[RPBE+D4] As substituting for Si at the coincidence interface of Si-terminated CoSi2(111) with two sheets of graphene, one solute atom per 1.10 nm², matched at 3:7 surface cells, rotated by 10.9°, graphene strained by 0.1% and 0.1% (remark: not checked against measurements; an idealized interface, with no sites tried inside the graphene): impurity segregation energy at the most favourable site with respect to a substitutional lattice site in bulk CoSi2 (negative = exothermic) = -1.45 eV
[r2SCAN-D4//PBE0-D3(BJ)] gas-phase reaction Ru(dmamp)2 → Ru(dmamp) + dmamp, dmamp: 1-dimethylamino-2-methyl-2-propoxo (remark: not checked against measurements; a ground state's spin is unsure): bond dissociation enthalpy at 298 K = 476.7 kJ mol⁻¹
[r2SCAN+rVV10] HF-treated bixbyite Y2O3(111) (bare before treatment, 9.3 HF/nm² adsorbed), 1.94 nm² cell (remark: a rebuilt layer, which a real surface needn't reach; from a provisional projection): baseline mean ICOHP per surviving O–Y back bond, prior to modification, surface O that goes on to bond 1 added H = -4.20 eV, final-state average ICOHP of the unbroken back bonds to Y of surface O atoms having 1 added H neighbours = -2.80 eV
[rev-vdW-DF2] surface reaction SiF3N(CH3)2* → SiF2N(CH3)2* + F* on the Si-terminated PtSi(011) surface (axes b < a < c) (remark: this method missed its lab check): activation energy from the adsorbed reactant = 0.42 eV, apparent activation energy relative to the gas-phase reactant = -0.39 eV
[ωB97M-V//ωB97X-D3(BJ)] gas-phase formation of BCl2NHNH2 and HCl from BCl3 and N2H4 by protonolysis: molar reaction enthalpy ΔrH at T = 298 K = -63.9 kJ mol⁻¹, free enthalpy of reaction ΔrG at 100 °C and 1 bar = -60.7 kJ mol⁻¹, free enthalpy of reaction ΔrG at 200 °C and 1 bar = -60.0 kJ mol⁻¹, free enthalpy of reaction ΔrG at 300 °C and 1 bar = -59.5 kJ mol⁻¹, free enthalpy of reaction ΔrG at 400 °C and 1 bar = -59.2 kJ mol⁻¹
[HSE06 on r2SCAN geometries] amorphous In-Ga-Zn-O (In:Ga:Zn = 1:1:2), Zn atom (bonded to 4 O; 2.72 Å from the defect) at an O vacancy holding one H (charge -1; as H on metal; the missing O was bonded to 1 In and 2 Zn; nearest metals Zn at 1.6 Å, Zn at 1.9 Å, In at 2.0 Å, Zn at 3.0 Å and Zn at 3.1 Å) (remark: such values missed their lab check; a learned potential made the glass; it may ionize in a larger cell; metals trap two of the electrons, and in HSE06 such forms are almost never as stable as charge +1): ⁶⁷Zn quadrupole coupling C_Q (eQV_zz/h) = -37.0 MHz
[harmonic transition-state theory on r2SCAN+rVV10//rev-vdW-DF2] the reaction Ru(cymene)(chd)* + O* → Ru(cyclo[CH2CHCHCHCHCH])(cymene)* + OH* on Ru(0001), chd: 1,3-cyclohexadiene, cymene: p-cymene (remark: the same calculation in rev-vdW-DF2 missed its lab check on barriers): log10 of the forward reaction rate per site in s⁻¹ at unit coverages and 200 °C = -8.5, log10 of the forward reaction rate per site in s⁻¹ at unit coverages and 300 °C = -4.7, log10 of the forward reaction rate per site in s⁻¹ at unit coverages and 400 °C = -2.1, log10 of the reverse reaction rate per site in s⁻¹ at unit coverages and 300 °C = -23.8
[r2SCAN+rVV10] isolated slab with 8 metal-atom layers built from bulk ferroelectric Pca21 Hf0.5Zr0.5O2 in the (111) orientation, polar axis c, Hf and Zr in alternate planes, bare (remark: not checked against measurements): layer-averaged bond length for cation layer 7 (layer 1 at the positive polar face) = 2.132 Å, layer-averaged bond length for cation layer 8 (layer 1 at the positive polar face) = 2.115 Å